Computed values

Calculations on SrMg2PtIn (No. 107) with HSE06 yield a density of electronic states g(E) within roughly 0.4 eV on either side of the Fermi level of 0.454 states/eV per atom.
With GAM, we obtain for the neutral point defect Va_In in Mg3NiIn3Ge2 (No. 157) (27-atom cell) a density of electronic states g(E) within roughly 0.4 eV on either side of the Fermi level of 0.383 states/eV per atom.
With revTPSS, we obtain for YRh2Bi2 (No. 59) a density of electronic states g(E) within roughly 0.4 eV on either side of the Fermi level of 0.586 states/eV per atom.
Calculations on the neutral point defect Al_Au (4-fold site) in Au4AlP10 (No. 160) (30-atom cell) with LDA yield a density of electronic states g(E) within roughly 0.4 eV on either side of the Fermi level of 0.155 states/eV per atom.